compound & space group & case & theory & remark & result \\
\hline
ordered Ge₀.₅Si₀.₅O₂ & No. 82 & - & r²SCAN, Reuss's bound at 300 K & - & bulk modulus in the Reuss approximation at T = 300 K from the r2SCAN meta-GGA 26.4 GPa \\
Al2Ge2O7 & C2/c & - & DD-r²SCANH with spin-orbit coupling & - & theoretical band gap 7.7 eV \\
Cu₂CoSiO₅ & No. 12 & - & r²SCAN+U & - & atomic volume 11 Å3/atom \\
Zn2GeTe4 & I-42m & - & HSE06 & - & theoretical band gap 1.4 eV \\
FeIr & Pm-3m & - & r²SCAN & - & magnetic moment per atom 0.0 Bohr magnetons per atom \\
Pt5Zn2Sn & I4/mmm & - & r²SCAN & - & shear modulus G 52 GPa; elastic modulus (E) 143 GPa \\
TaFeP & Pnma & - & r²SCAN & - & mass per unit volume 11.94 g/cc; formation energy ΔEcp relative to the most competing phases -46 meV per atom; atomization energy per atom 6.05 eV/atom; N(EF) 0.23 per eV per atom \\
chalcopyrite-type CuPN₂ & - & - & derived from AMSET without the carriers' screening of phonons (r²SCAN's bands fitted to HSE06's, with spin-orbit coupling), and from the phonons' Boltzmann equation (r²SCAN+rVV10) & - & ZT_max (p-type, T = 900 K, κph scaled from 300 K) 0.15 \\
La₃Pd₄ & No. 148 & - & r²SCAN & - & compression modulus 77 GPa \\
LaSiO₃F & No. 190 & - & r²SCAN & - & mass per unit volume 4.93 g/cc; formation energy ΔEcp relative to the most competing phases -5 meV per atom; atomization energy per atom 6.64 eV/atom \\
BaCe(PO₄)₂ & No. 12 & - & r²SCAN & - & compression modulus 42 GPa \\
In₂Te₂Se & No. 9 & - & r²SCAN & - & highest principal lattice thermal conductivity (LTC) at 300 K from an r2SCAN phonon BTE calculation 2.22 W/m-K \\
K₂PaF₇ & No. 15 & - & PBEsol with ACBN0's U's & - & mean Hubbard parameter U for the p states of the most electronegative anion (ACBN0) 9.1 eV \\
kesterite Ag₂ZnSnTe₄ & - & temperature: 900, bands: hse06, doping: 19 & Boltzmann transport with scattering in proportion to the density of states (r²SCAN's bands fitted to HSE06's, with spin-orbit coupling) & - & S (ne = 10¹⁹ cm⁻³, T = 900 K, τ⁻¹ ∝ DOS) -154 μV/K; p-type Seebeck coefficient S (10¹⁹ cm⁻³, 900 K, DOS-proportional scattering) 291 μV/K \\
Ag₂CdSnSeS₃ & No. 1 & - & the Bethe-Salpeter equation for an X-ray absorption spectrum (on r²SCAN's bands) & - & X-ray absorption cross section at the first maximum of the sulfur K edge from the Bethe–Salpeter equation 0.17 Mb \\
Mg2RhSi & P63/mmc & - & r²SCAN & - & mass per unit volume 4.48 g/cc; formation energy ΔEcp relative to the most competing phases -26 meV per atom; atomization energy per atom 3.97 eV/atom; N(EF) 0.19 per eV per atom \\
1T-PtTe₂ & - & - & r²SCAN & - & vF (rms) 6.70 10⁵ m/s; a-axis plasma energy ħω_p 4.57 eV; unscreened plasma frequency along b 4.57 eV; c-axis plasma energy ħω_p 4.13 eV \\
TaFePt₆ & No. 123 & - & r²SCAN & - & magnetic moment per atom 0.5 Bohr magnetons per atom \\
Hg₂InBi₅ (20-1) & No. 8 & - & r²SCAN+rVV10 & - & E_surf 0.4 J m⁻² \\
Cu₂SnSe₂S & No. 9 & - & HSE06 & - & atomic volume 22 Å3/atom \\
Ni₁₅PtGe₄ & No. 123 & - & r²SCAN & - & atomic volume 11 Å3/atom \\
WCo7 & P-6m2 & - & PBEsol & - & mean spin polarization of the phonon-limited electrical conductivity 15 %; maximum spin polarization of the phonon-limited current over all directions 29 %; magnitude of the mean phonon-limited current spin polarization 15 %; phonon-limited resistivity along the most conductive direction at 300 K 22.87 μΩ·cm \\
BaLaInO₄ (100) & No. 29 & - & r²SCAN & - & E_surf 0.7 J m⁻² \\
chalcopyrite MgGeP₂ & - & temperature: 300, mass of: Mg, mass: 112.4 & Boltzmann equation in r²SCAN+rVV10, with Mg's mass set to 112.4 & - & κl,avg (300 K, BTE, r2SCAN, mass of one element modified) 17.10 W/m-K; maximum directional κL at 300 K from the r2SCAN phonon Boltzmann transport equation with one element's mass modified 17.24 W/m-K; lowest directional κL at 300 K (r2SCAN, phonon BTE, mass of one element altered) 17.04 W/m-K; κ_lat anisotropy ratio (max/min) at 300 K from the r2SCAN phonon BTE with mass substitution on a single element 1.01; orientationally averaged lattice thermal conductivity κl at 300 K with monoisotopic elements and mass substitution on one species (Peierls–Boltzmann equation, r2SCAN) 18.87 W/m-K; r²SCAN BTE mode-averaged phonon linewidth normalized by frequency at 300 K with mass substitution on one element 0.67 % \\
V2MoRu & Fm-3m & - & r²SCAN & - & lowest principal value of ρe-ph at 300 K from the r2SCAN functional 15.26 μΩ·cm \\
Mg₂Al₂Se₄S & No. 156 & carriers: holes & a model fitted to full electron-phonon transport (PBEsol, on bands fitted to HSE06's, with spin-orbit coupling) & - & p-type PF_max (averaged over directions, model fitted to full electron-phonon matrix elements) 2.0 μW/(cm K²) \\
Hf₃AlN & No. 63 & - & r²SCAN+rVV10 & - & intermediate-to-maximum principal plasma frequency ratio 0.59; total solar absorptance of a smooth, flat surface 48 %; visible light transmittance of a film 10 nm thick 26 %; plasmonic quality factor −ε1/ε2 at 633 nm 0.00; reflectance at 633 nm 49 %; difference in %R between polarizations (λ = 633 nm) 8 points \\
Hf₅N₂ & No. 15 & - & r²SCAN & - & formation energy -1.2 eV/atom \\
δ-GaSe & No. 186 & - & r²SCAN+rVV10 & - & magnetic moment per atom 0.0 Bohr magnetons per atom \\
Ba₈P₅Br (121) & No. 82 & - & r²SCAN+rVV10 & perhaps lowered by a distortion & E_surf 0.7 J m⁻² \\
CuAl₃Sb₂Se₂ & No. 115 & - & r²SCAN & - & formation energy -0.5 eV/atom \\
CuHgMn2O6 & P-1 & - & HSEsol & the magnetic order is undecided & magnetic moment per atom 0.0 Bohr magnetons per atom \\